Simulation summary

orthorhombic TmAu3 [Cmcm] was studied in GGA-PBE (remark: 4f moments left out), where its magnetization M equals 0.00 μB per atom.

Within r2SCAN meta-GGA, cubic Na3AgO [Pm-3m] is found to have a calculated energy band gap of 0.58 eV.

tetragonal Na2FeGeS4 [I-42m] was studied in r2SCAN meta-GGA, where its maximum local magnetic moment equals 3.35 μB, its spontaneous magnetization equals 0.00 T and its energy change from FM to the most stable non-FM ordering equals -4 meV per magnetic atom.

FeHf2O5 [Cmcm] was studied in GGA-PBE, where its V/N equals 13.7 Å3/atom.

Within r2SCAN+rVV10, orthorhombic PbSc2Se4 [Cmcm] is found to have a shear modulus μ of 30 GPa and a Young's modulus E of 79 GPa.

Ba2SrTaO6 [I4/m] was studied in r2SCAN meta-GGA, where its magnetization M equals 0.10 μB per atom.

triclinic Cr3RhS6 [P-1] was studied in GGA-PBE, where its density ρ equals 4.64 g/cm3, its formation energy ΔEcp relative to the most competing phases equals 56 meV/atom and its cohesive energy per atom equals 4.26 eV atom⁻¹.

Within r2SCAN meta-GGA, GdAl2Ge2 [P-3m1] is found to have a magnetization M of 1.43 μB per atom.

Within a test of r2SCAN+rVV10's magnetic order (no splitting calculated), hexagonal cesium trichlorocobaltate(II) [P6_3/mmc] is found to have a HSE06-calculated average altermagnetic (AM) splitting of opposite-spin bands of 0.000 eV.

Within GGA-PBE, orthorhombic Lu2AlSi2 [Immm] is found to have a shear modulus μ of 59.8 GPa and a Young's modulus E of 148 GPa.

tetragonal BaMnTe2 [P4/nmm] was studied in r2SCAN+rVV10, where its maximum local magnetic moment equals 4.14 μB, its spontaneous magnetization equals 0.00 T and its energy change from FM to the most stable non-FM ordering equals -109 meV per magnetic atom.

Within r2SCAN meta-GGA, xenotime-type lutetium orthoarsenate is found to have a bulk elastic modulus of 151 GPa.